Crystal  Symmetry  System  Functional  Remark  Result
aqueous [ZrCl4(H2O)2]  -  octahedral, singlet  ωB97M-V/SMD//B3LYP-D4 with no outer waters  -  highest occupied molecular orbital (HOMO) energy -10.561 eV; ε_LUMO (orbital may be diffuse) -0.107 eV; solvation free energy (continuum model) -131.8 kJ/mol; net dipole moment 13.47 D
V_O in amorphous In-Ga-O (In:Ga = 1:2 at. ratio)  -  average over samples  r2SCAN + transition-state theory  a learned potential made the glass; not checked against measurements  diffusion activation energy of the defect (charge state +2, 100–400 °C) 1.36 eV
reaction Ti(N(CH3)2)2(HCl)(NH2)* → Ti(N(CH3)2)2(NH2)* + HCl* on N/Ti-terminated TiN(100)  -  -  RPBE//rev-vdW-DF2  only an estimate, as no saddle converged; a reactant or product has no intact minimum; further bonds break past the saddle; the top lies below the separated reactants or products  barrier height from the adsorbed reactant to the transition state -0.03 eV
defect complex of an oxygen vacancy and an added nitrogen atom near the a-Al₂O₃/a-InGa₃Zn₂O₈ heterointerface  -  0.4 angstroms inside the Al₂O₃ (amorphous) from interface 2  DFT-r2SCAN  one site in one model; includes a wider rearrangement of the stack; the same calculation in HSE06 missed its lab check  (+3/+2) charge transition level above the a-InGa₃Zn₂O₈ VBM 0.85 eV; (+2/+1) charge transition level above the a-InGa₃Zn₂O₈ VBM 1.24 eV; (+1/-1) charge transition level above the a-InGa₃Zn₂O₈ VBM 1.60 eV
near-interface H_i at the GaAs(001)/pseudomorphic Al₀.₂₅Ga₀.₇₅As interface  -  5.6 Å into the Al0.25Ga0.75As from interface 1, bonded to 1 As + 1 Ga at charge +1, bonded to 1 Al at charge -1  DFT-HSE06  one site in one model; a metastable level; this method missed its lab check  thermodynamic charge-state transition energy (+1/0) from the valence band top of GaAs 1.19 eV; E_c − E(+1/0), GaAs 0.06 eV; thermodynamic charge-state transition energy (+1/0) from the valence band top of Al₀.₂₅Ga₀.₇₅As 1.32 eV; E_c − E(+1/0), Al₀.₂₅Ga₀.₇₅As 0.25 eV; thermodynamic charge-state transition energy (0/-1) from the valence band top of GaAs 0.17 eV; E_c − E(0/-1), GaAs 1.08 eV
gas-phase dissociation W(NH3)⁻ (in loosely held pieces) → W⁻ + NH3  -  -  ωB97M-V//ωB97X-D3(BJ)  not checked against measurements  dissociation energy at 0 K 0.23 eV
alpha-quartz silica  -  C at the Si position, M_tot = 1 μ_B at q = +1, M_tot = 0 μ_B at q = 0  DFT-HSE06  one vibration describes it poorly; from an extrapolated curve; such values missed their lab check  Huang–Rhys factor in charge state +1, starting from the geometry of charge state 0 68
Mn(CO)₂⁺ formation from gas-phase MnI(CO)₂ (e⁻ + MnI(CO)₂ → Mn(CO)₂⁺ + I + 2e⁻)  -  -  CCSD(T)//ωB97X-D3(BJ)  not checked against measurements  thermochemical reaction threshold ΔE(0 K) 9.57 eV
isolated Pt atom on free-standing monolayer 1H-MoS₂ with one Nb-for-Mo substitution  -  -  r2SCAN+rVV10  not checked against measurements  penetration barrier through the sheet from the landing site 3.92 eV
yttrium-doped tetragonal ZrO₂ (space group P42/nmc) with Y on 6.25% of its cation sites and compensating vacancies on 1.56% of its O sites  -  in-plane lattice fixed to the polar phase's (001) plane at +1% biaxial strain, most stable orientation of this phase, one Zr₃₀Y₂O₆₃ special quasirandom structure  DFT-PBEsol  the same calculation in r2SCAN+rVV10 missed its lab check  average clamped static dielectric constant 64.1; strain-clamped static relative permittivity normal to the film, fourfold axis perpendicular to the film normal 80.5; smallest principal value of ε_r^S (static) 21.1; intermediate principal static dielectric constant at constant strain 69.8; maximum principal static dielectric constant, strain-clamped 101.5
α-aluminum oxide  R3̄c  F at the O position adjacent to Mg at the Al position, charge state 0  DFT-r2SCAN  such values missed their lab check, which had only other elements  initial-state chemical shift of the aluminum 2p binding energy for one atom 2.4 Å from the centre of the defect, referenced to the perfect lattice 0.29 eV; initial-state chemical shift of the aluminum 2p binding energy for one atom 2.6 Å from the centre of the defect, referenced to the perfect lattice 0.37 eV; initial-state chemical shift of the aluminum 2p binding energy for one atom 2.8 Å from the centre of the defect, referenced to the perfect lattice 0.41 eV; initial-state chemical shift of the aluminum 2p binding energy for one atom 3.2 Å from the centre of the defect, referenced to the perfect lattice -0.18 eV
rutile titanium dioxide  P4₂/mnm  Ce at the Ti position  DD-RSH-CAM  less sure for a partly filled d or f shell; not checked against measurements  transition level (2+/0) above E_v 0.59 eV; transition level (2+/0) below E_c 3.48 eV
polar o-phase (Pca21) Hf₀.₅Zr₀.₅O₂ (010) film with 6 layers of metal ions and vacuum on both sides  -  c as the polar axis, Hf layers alternating with Zr layers, each surface carrying 2 adsorbed HCl per 27 Å²  r2SCAN on r2SCAN+rVV10 geometries  not checked against measurements  surface energy σ (mean of both faces, relative to the crystal and free HCl at 0 K) -0.25 J m-2; energy above the monoclinic bulk (space group P21/c), with HCl referenced to the free molecule at 0 K -15.1 meV per cation; polymorph energy of the bulk from which the slab was cut, measured from the monoclinic (P21/c) bulk 54.6 meV per cation; [E(slab + n HCl) − E(bare slab) − n E(HCl)]/n -1.835 eV
isolated neutral Zr–Pb atom pair  -  lowest state found, impact parameter b = 0, vs. E_cm  scalar-relativistic CCSD(T)  not checked against measurements; lacks spin-orbit coupling, which matters here; less sure, as one determinant describes the pair poorly  r_min at 10 eV 1.829 Å
reaction Ti(Cp)* → Ti(cyclo[CCHCHCHCH])* + H* on Al-terminated γ-TiAl(110)  -  -  optB88-vdW//rev-vdW-DF2  this method puts whole depositions too far uphill  ΔE of reaction with adsorbates at infinite separation 0.29 eV
4H polytype of SiC (P6₃mc) with bismuth substituted for 2.08% of its silicon atoms (1.0×10²¹ dopants per cm³)  -  neutral dopants periodically arranged on quasi-cubic sites (4 C neighbors, symmetry 3m), undoped lattice constants from r2SCAN, SOC omitted  TASK on r2SCAN geometries  not checked against measurements; another form is close in energy, and other methods may prefer it  doping-induced valence band edge shift (aligned at the host cores) -0.019 eV; valence-band-edge spectral weight after doping 96 %; Bi contribution to the valence band maximum 0.8 %; VB edge exchange splitting (minority spin minus majority spin) 0.007 eV; energy shift of the bottom of the conduction band on doping, with the cores of the host atoms lined up -0.098 eV; unfolded spectral weight of the conduction band minimum 95 %
amorphous 4:2:3 indium-gallium-zinc oxide  -  In atom (neighbours O at 2.02, 2.13, 2.17, 2.26 and 2.31 Å; H at 1.92 Å; nearest metal Ga at 3.10 Å; 1.92 Å from the defect) at an O vacancy holding one H (charge +1; as H on metal; the missing O was bonded to 3 In and 1 Zn; nearest metals In at 2.1 Å, In at 2.3 Å, Zn at 2.3 Å, In at 2.4 Å and Zn at 3.2 Å)  LAK on r2SCAN geometries  such values missed their lab check, which had only other elements; a learned potential made the glass  ¹¹⁵In C_Q 235 MHz; EFG asymmetry parameter η 0.74
gaseous C8H10N (SMILES [CH2]N(C)c1ccccc1)  -  -  ωB97M-V//ωB97X-D3(BJ)  not checked against measurements  adiabatic electron affinity (AEA) 0.24 eV
the gas-phase abstraction Ru(Me-amd)2(CO)2 + H → Ru(CH3NC(CH2)NCH3)(Me-amd)(CO)2 + H2  -  Me-amd: N,N'-dimethylacetamidinate  ωB97X-D3(BJ)  -  charge on Ru in the first product from Hirshfeld population analysis 0.42 e; r(H-H) for the newly formed bond in product 2 0.76 Å; bond order (Mayer) of the H-H bond created in the second product 1.00
MgCl2(10-14)  -  reaction Mg* + 2 Cl* + 2 Hhfac(g) → Mg vacancy + Mg(hfac)2(g) + 2 HCl(g) at a top Mg atom (originally bonded to 5 Cl), 1.56 nm² cell  HSE06-D3(BJ)//r2SCAN+rVV10  r2SCAN+rVV10 missed its lab check on which materials etch  overall reaction energy, normalized per atom removed 2.09 eV
Si0.5Ge0.5(100)-(2×1), with one Cl on each dimer atom  -  recoil ejection of GeCl from the surface, kick 25° from the outward normal at a random open azimuth to the group GeCl as a whole, which has 2 Ge-Ge and 1 Ge-Si bonds to the surface and whose Ge lies 2.05 Å below the highest atom, 1.22 nm² cell at 0 K, one trajectory after a recoil of 7.157 eV  r2SCAN molecular dynamics  -  force pulling the GeCl fragment back toward the surface at 17.99 fs 2.91 eV/Å; force pulling the GeCl fragment back toward the surface at 34.51 fs 3.49 eV/Å; force pulling the GeCl fragment back toward the surface at 57.57 fs 1.43 eV/Å; force pulling the GeCl fragment back toward the surface at 85.19 fs 0.82 eV/Å; force pulling the GeCl fragment back toward the surface at 113.01 fs 0.64 eV/Å; force pulling the GeCl fragment back toward the surface at 148.78 fs 0.47 eV/Å
amorphous 1:3:2 indium-gallium-zinc oxide  -  Ga atom (bonded to 4 O; 3.37 Å from the defect) at an O vacancy holding one H (charge -1; as H on metal; the missing O was bonded to 1 Ga and 3 Zn; nearest metals Ga at 1.6 Å, Zn at 1.6 Å, Ga at 2.0 Å, Ga at 3.2 Å and Ga at 3.3 Å)  LAK on r2SCAN geometries  such values missed their lab check; a learned potential made the glass; it may ionize in a larger cell; metals trap two of the electrons, and in HSE06 such forms are almost never as stable as charge +1  NQCC C_Q for Ga-71 -11.8 MHz
amorphous 3:1:2 indium-gallium-zinc oxide  -  O atom (bonded to 1 In, 1 Ga and 1 Zn; 3.78 Å from the defect) at interstitial H (charge +1; as a hydroxyl; nearest metals Ga at 2.7 Å, In at 2.8 Å, In at 2.8 Å, In at 2.8 Å and Zn at 2.9 Å)  HSE06 on r2SCAN geometries  such values missed their lab check; a learned potential made the glass; includes a lasting rearrangement of the glass  ¹⁷O quadrupolar coupling constant C_Q 6.00 MHz
amorphous 1:2:1 indium-gallium-zinc oxide  -  O atom (bonded to 1 In and 2 Ga; 3.73 Å from the defect) at interstitial H (charge -1; as H on metal; nearest metals In at 1.8 Å, In at 2.6 Å, In at 3.2 Å, In at 3.4 Å and Ga at 3.4 Å)  HSE06 on r2SCAN geometries  such values missed their lab check; a learned potential made the glass; usually not the lowest form at this charge  ¹⁷O quadrupolar coupling constant C_Q 6.10 MHz